rigid-ion Morse (force field) run on Mg3O4Zn(100) slab (space group P4/nmm), 7.5 Å film finished: surface energy σ = 2.00 J m⁻²
r2SCAN run on P2Ru2Sc(100) slab (space group I4/mmm), 7.9 Å film finished: surface energy σ = 2.05 J m⁻²
SevenNet-0 (machine-learned potential) run on Ta3WMo (space group C2/m), (010) surface, 9.1 Å film finished: surface energy σ = 2.65 J m⁻²
BLYP run on PPdSr(11-20) slab (space group P6_3/mmc), 8.2 Å film (remark: doubtful: it includes the strain energy of another functional's geometry) finished: surface energy σ = 0.74 J m⁻²
SCAN run on Ge2N4Si(010) slab (space group P2_1/m), 6.0 Å film (remark: doubtful: it includes the strain energy of another functional's geometry) finished: surface energy σ = 2.41 J m⁻²
HSE06 run on Al4AsP3(11-20) slab (space group P3m1), 7.8 Å film finished: surface energy σ = 0.83 J m⁻²
HSE06 run on MgNiSi (space group Pnma), (010) surface, 5.9 Å film (remark: doubtful: it includes the strain energy of another functional's geometry) finished: surface energy σ = 1.47 J m⁻²
PBEsol run on Ba2InTe4(001) slab (space group P2_1/m), 9.3 Å film finished: surface energy σ = 0.28 J m⁻²
BLYP run on HfTa2Al2 (space group P4/mbm), (101) surface, 10.8 Å film (remark: doubtful: it includes the strain energy of another functional's geometry) finished: surface energy σ = 1.79 J m⁻²
SevenNet-l3i5 (machine-learned potential) run on AlCu2Ta(110) slab (space group P4mm), 9.9 Å film finished: surface energy σ = 1.76 J m⁻²
HSE06 run on RhSSb(001) slab (space group P2_13), 12.0 Å film finished: surface energy σ = 1.08 J m⁻²
PET-MAD-S 1.6+D3(BJ) (machine-learned potential) run on Al2BGaN4(100) slab (space group I-4), 8.5 Å film finished: surface energy σ = 5.25 J m⁻²
TM run on PtAu3 (space group P4/mmm), (110) surface, 8.1 Å film (remark: doubtful: it includes the strain energy of another functional's geometry) finished: surface energy σ = 1.64 J m⁻²
HSE06 run on CuMg3Y2(10-10) slab (space group P6_3/mmc), 5.1 Å film (remark: doubtful: it includes the strain energy of another functional's geometry) finished: surface energy σ = 0.93 J m⁻²
HSE06 run on CuTiZr(100) slab (space group I4mm), 9.2 Å film (remark: doubtful: it includes the strain energy of another functional's geometry) finished: surface energy σ = 2.09 J m⁻²
optB86b-vdW run on Al3PdSr(100) slab (space group I4mm), 8.7 Å film (remark: doubtful: it includes the strain energy of another functional's geometry) finished: surface energy σ = 1.17 J m⁻²